Computed values

Q: What does HSE06 give for interstitial oxygen in amorphous indium gallium zinc oxide (In:Ga:Zn = 2:1:2) (at a site where it rests at charge 0 as a peroxide ion, with O bonded to Ga at 1.93 Å, In at 2.32 Å, In at 2.50 Å, and O bonded to Ga at 1.99 Å, Zn at 2.05 Å) (remark: a learned potential made the glass; not checked against measurements, and a related check on crystals missed; the RPA puts such levels lower in energy; one site in one model; includes a lasting rearrangement of the glass)?
A: The Ec − ε(0/2−) is 0.68 eV.

Q: What does HISS give for a peroxy linkage formed by self-trapped holes (charge state +2) in an amorphous oxide of In and Ga in the atomic ratio 1:1 (in the few-Å vicinity of a VBM O atom, initially threefold coordinated (Ga 1.85 Å, In 2.06 Å, In 2.16 Å)) (remark: a learned potential made the glass; not checked against measurements, and a related check on crystals missed; one site in one model)?
A: The Ec − ε(2+/0) is 2.13 eV and the ε(2+/0) − Ev is 1.59 eV.

Q: What does HISS give for the N_O defect in amorphous InGaZnO₄ with a low mass density of 5.24 g cm⁻³ (O site originally coordinated by Zn (2.00 Å) and two In (2.04 and 2.05 Å)) (remark: a learned potential made the glass; not checked against measurements, and a related check on crystals missed; a single hole may be bound too weakly; one site in one model)?
A: The Ec − ε(+/0) is 0.84 eV, the Ec − ε(0/−) is 1.05 eV, the ε(+/0) − Ev is 2.45 eV and the ε(0/−) − Ev is 2.24 eV.

Q: What does HISS give for an interstitial O₂ molecule in a-InZnO with In:Zn = 1:1 (at a site beside a void where it rests at charge 0 as a triplet O2 molecule, with O bonded to Zn at 2.39 Å, and O bonded to Zn at 2.46 Å) (remark: a learned potential made the glass; not checked against measurements, and a related check on crystals missed; one site in one model; includes a lasting rearrangement of the glass)?
A: The Ec − ε(0/2−) is 0.82 eV and the Ec − ε(−/2−) is 0.51 eV.

Q: What does HSE06 (relaxed in HSE06) give for hydrogen interstitial (H_i) in amorphous Ga₂O₃ (N = 180 atoms, sample 6) (remark: a learned potential made the glass; not checked against measurements; the RPA puts such levels lower in energy)?
A: The conduction band minimum minus the (+1/-1) transition level from the lowest formation energy over sites in each charge state (only the hydride included for -1) is -0.36 eV and the CTL (+1/-1) depth from the CBM, most stable site at each charge is -0.14 eV.

Task: estimate the DD-PBE0 result for interstitial H in amorphous In-Ga-Zn oxide (In:Ga:Zn = 5:1:6) (mean over sites) (remark: a learned potential made the glass; not checked against measurements; some of its traps are shallow in r2SCAN, and may ionise in a larger cell).
Answer: Ec − ε(+/−) -0.49 eV and EC − ε(+1/-1) after any downhill hop in each charge state -0.48 eV

Task: estimate the HSE06 result for an adatom of In on free-standing monolayer h-BN (remark: the conduction band edge is a weakly bound state; such values missed their lab check).
Answer: Ec − ε(+/0) 3.26 eV

Q: What does r2SCAN give for interstitial H in amorphous In-Zn oxide (In:Zn = 2:1) (168-atom sample no. 4) (remark: a learned potential made the glass; not checked against measurements; the RPA puts such levels lower in energy)?
A: The conduction band minimum minus the (+1/-1) transition level from the lowest formation energy over sites in each charge state (only the hydride included for -1) is -1.29 eV.

Task: estimate the HSE06 (relaxed in HSE06) result for an interstitial O2 molecule in amorphous In-Ga-Zn oxide (In:Ga:Zn = 1:3:6) (at a site beside a void where it rests at charge 0 as a triplet O2 molecule, with O bonded to no metal, and O bonded to no metal) (remark: a learned potential made the glass; not checked against measurements, and a related check on crystals missed; one site in one model).
Answer: Ec − ε(0/2−) 0.60 eV, Ec − ε(0/−) 0.60 eV and Ec − ε(−/2−) 0.61 eV

Task: estimate the HSE06 result for an O vacancy in amorphous In-Ga oxide (In:Ga = 3:1) (mean over 6 sites with 4 In around the O site) (remark: a learned potential made the glass; not checked against measurements; the RPA puts such levels lower in energy; leaves out sites that trap nothing; some of its traps are shallow in r2SCAN, and may ionise in a larger cell).
Answer: EC − ε(+2/0) after any downhill hop in each charge state -0.31 eV

Q: What does HSE06 (relaxed in HSE06) give for oxygen interstitial (O_i) in amorphous In₂O₃ (peroxo species when q = 0, r(O–In) = 2.12, 2.20 Å and, for the partner atom, r(O′–In) = 2.17, 2.21 Å) (remark: a learned potential made the glass; not checked against measurements, and a related check on crystals missed; the RPA puts such levels lower in energy; one site in one model)?
A: The Ec − ε(0/2−) is 0.24 eV.

Task: estimate the HSE06 (relaxed in HSE06) result for N-doped amorphous In-Zn-O (one N_O, In:Zn = 1:3) (at an O site with original bond lengths of 1.95, 1.99 and 2.04 Å (Zn–O) and 2.08 Å (In–O)) (remark: a learned potential made the glass; not checked against measurements, and a related check on crystals missed; the RPA puts such levels lower in energy; one site in one model; may include the glass's own relaxation).
Answer: Ec − ε(+/−) 0.53 eV

Task: estimate the HSE06 result for interstitial hydrogen in amorphous indium gallium zinc oxide (In:Ga:Zn = 1:3:2) (mean across sites) (remark: a learned potential made the glass; not checked against measurements; the RPA puts such levels lower in energy; some of its traps are shallow in r2SCAN, and may ionise in a larger cell).
Answer: Ec − ε(+/−) -0.40 eV and EC − ε(+1/-1) after any downhill hop in each charge state -0.42 eV

Task: estimate the r2SCAN result for the nitrogen-on-oxygen substitutional defect in amorphous indium-gallium-zinc oxide (In:Ga:Zn molar ratio of 3:1:2) (O site, d(In–O) = 2.08, 2.09, 2.12 Å in the defect-free cell) (remark: a learned potential made the glass; not checked against measurements, and a related check on crystals missed; the RPA puts such levels lower in energy; one site in one model; in a larger cell the conduction band may take its electrons).
Answer: Ec − ε(+/−) 0.41 eV

Q: What does DD-PBE0 give for the chlorine-on-oxygen substitutional defect in amorphous indium-gallium-zinc oxide (In:Ga:Zn molar ratio of 3:2:1) (O site, defect-free cell: d(O–Ga) = 1.88 Å, d(O–Zn) = 1.98 Å, d(O–In) = 2.36, 2.58 Å) (remark: a learned potential made the glass; not checked against measurements; one site in one model; includes a lasting rearrangement of the glass)?
A: The Ec − ε(+/−) is -0.46 eV.

Task: estimate the HSE06 (relaxed in HSE06) result for N-doped amorphous Ga-Zn-O (one N_O, Ga:Zn = 1:2) (oxygen site, original nearest neighbors: Ga 1.89 Å, Zn 1.96 Å, Zn 2.01 Å, Zn 2.02 Å) (remark: a learned potential made the glass; not checked against measurements, and a related check on crystals missed; the RPA puts such levels lower in energy; one site in one model).
Answer: Ec − ε(+/−) 0.86 eV